Simulation summary

## Sn2H2Cl4 [P21/c], at 1.5 GPa
LDA results
hole mass (harmonic mean over directions): 1.232 m_e